Calculated properties

We ran PBEsol on r2SCAN geometries on the (111) ISF in fcc Ag0.833Al0.167 solid solution with random site occupancy (segregation not included) (remark: the same calculation in r2SCAN missed its lab check) and found that its stacking fault energy (SFE) is 0.0 mJ/m².
We ran PBEsol on r2SCAN+rVV10 geometries on a free-standing (110) film of 6 cation layers cut from tetragonal (P42/nmc) HfO2 (indexed on a 3.6 × 3.6 × 5.2 Å cell, with 2 × (O added as a peroxide) on each face per 26 Å² cell) (remark: not checked against measurements) and found that its surface energy γ (mean of both faces, relative to the crystal and free O2 at 0 K) is 1.68 J m⁻², its energy measured from the monoclinic (P21/c) bulk and a reservoir of free O2 at 0 K is 589.6 meV per cation, its parent-crystal ΔE vs. bulk monoclinic (P21/c) is 134.8 meV per cation and its absolute value of the vacuum-level discontinuity across the film is 0.01 eV.
When substitutional Ru on the Al site in wurtzite aluminum nitride (charge state +1, free-carrier scattering neglected, defect concentration 1 × 10²⁰ cm⁻³) is calculated with r2SCAN + T-matrix and Boltzmann transport (remark: this method missed its lab check on dopants that give free carriers), the mean phonon-defect scattering rate τ⁻¹ at 2 THz from the mass perturbation VM alone is 1.1 ns⁻¹, the mean phonon-defect scattering rate τ⁻¹ at 3 THz from the mass perturbation VM alone is 8.9 ns⁻¹, the mean phonon-defect scattering rate τ⁻¹ at 4 THz from the mass perturbation VM alone is 64 ns⁻¹, the mean phonon-defect scattering rate τ⁻¹ at 6 THz from the mass perturbation VM alone is 180 ns⁻¹, the mean phonon-defect scattering rate τ⁻¹ at 8 THz from the mass perturbation VM alone is 59 ns⁻¹ and the mean phonon-defect scattering rate τ⁻¹ at 12 THz from the mass perturbation VM alone is 65 ns⁻¹.
We ran LAK ΔSCF on r2SCAN geometries on a random atom in amorphous In-Ga-Zn oxide (In:Ga:Zn = 2:1:3) (defect-free) (remark: not checked against measurements; a learned potential made the glass) and found that its Ga 2p ⟨ΔEb⟩ over 4 sites (zero at the mean Ga binding energy of the film without defects) is 0.05 eV, its ΔBE(Ga 2p) relative to the Ga mean in the defect-free film (min of 4 sites) is -0.11 eV, its Ga 2p binding energy minus its mean over Ga atoms in the defect-free film, highest of 4 sites is 0.17 eV, its Ga 2p binding energy shift scatter (1σ, 4 sites) is 0.12 eV, its In 3d ⟨ΔEb⟩ over 4 sites (zero at the mean In binding energy of the film without defects) is 0.11 eV and its ΔBE(In 3d) relative to the In mean in the defect-free film (min of 4 sites) is -0.23 eV.
When the Σ37 (610)[001] symmetric tilt grain boundary in CsCl-type NiAl is calculated with r2SCAN + Landauer transport (remark: this method missed its lab check on pure metals' clean boundaries), the RA product is 0.475 fΩ m², the average electron reflection coefficient is 31.9 % and the area-normalized Landauer conductance is 0.6719 ×10¹⁵ S/m².
When the gas-phase dissociative electron attachment e⁻ + AsHMe → AsMe + H⁻ is calculated with r2SCAN-D4//ωB97X-D3(BJ) (remark: not checked against measurements), the thermochemical threshold at 0 K is 2.20 eV.
We ran dielectric-dependent r2SCAN hybrid on r2SCAN geometries on Na interstitial at the Si-core 90° basal Shockley partial dislocation in hexagonal silicon carbide (SiC) (space group #186) (4H polytype, Burgers vector 1/3⟨1-100⟩, line along ⟨11-20⟩, glide plane (0001), core structure: glide set, with the double-period reconstruction, one defect per 12.3 Å of line) (remark: the same calculation in r2SCAN missed its lab check in Si) and found that its defect–dislocation binding energy for q = +1, positive for attraction is 1.92 eV.
We ran PBEsol + Boltzmann transport with electron-phonon scattering on gamma-molybdenum monocarbide (space group #187) (remark: the same calculation in r2SCAN missed its lab check) and found that its ρph along the a axis at 295 K is 6.95 μΩ·cm, its phonon-limited electrical resistivity along c at 295 K is 8.44 μΩ·cm, its 295 K lattice-scattering resistivity ρph (harmonic mean over the three principal axes) is 7.38 μΩ·cm and its λ_mfp at 295 K, from ρλ/ρe-ph is 21.8 nm.
We ran PBE0-D3(BJ) on the gas-phase reaction Fe(acac)3 + H2O → Fe(OH)(acac)2 + Hacac (acac: acetylacetonato) (remark: not checked against measurements; a ground state's spin is unsure) and found that its reaction enthalpy ΔHr at T = 298 K is 51.5 kJ/mol and its reaction entropy at 298 K and 1 bar is 60 J/(mol K).
We ran r2SCAN+rVV10 on wurtzite-structure GaN containing 2.08 at.% lithium and 4.17 at.% silicon relative to total cations (zero stress, one Ga45Si2LiN48 special quasirandom structure (SQS)) and found that its mass density ρ is 5.981 g/cm^3, its effective polar phonon frequency (⊥ c) is 557 cm-1 and its effective polar phonon frequency parallel to c is 533 cm-1.
When a two-atom system of uncharged He and Zr in free space (lowest-lying state found, classical elastic scattering, repulsive part of the interaction, vs. relative kinetic energy) is calculated with scalar-relativistic LDA (remark: not checked against measurements), the transport cross section at 100 eV is 1.63 Å², the transport cross section at 300 eV is 0.811 Å², the transport cross section at 1000 eV is 0.313 Å² and the transport cross section at 3000 eV is 0.108 Å².
When an In atom (bonded to 6 O; 3.80 Å from the defect) at an O vacancy (charge +2; the missing O was bonded to 1 In and 2 Zn; nearest metals In at 2.4 Å, Zn at 2.4 Å, Zn at 2.7 Å, In at 3.6 Å and In at 3.7 Å) in amorphous ternary oxide containing indium and zinc in a mole ratio of 5 to 1 is calculated with r²SCAN (remark: not checked against measurements; a learned potential made the glass; without the cell's charged background, about 0.2 eV higher per unit of positive charge; with the core hole its sign may differ), the In 1s BE shift (initial state only) vs. mean In BE of the defect-free film is 0.42 eV and the In 1s BE shift (initial state only, same atom, defective minus pristine) is 0.04 eV.